{"compound": "TaAu", "space_group": "P4/mmm, no. 123", "method": "MACE-MPA-0 (machine-learned potential)", "formation energy from the elements [eV atom⁻¹]": -0.03}
{"compound": "Hf5Sb4", "space_group": "I4/m, no. 87", "method": "PBEsol", "formation energy from the elements [eV atom⁻¹]": -0.45}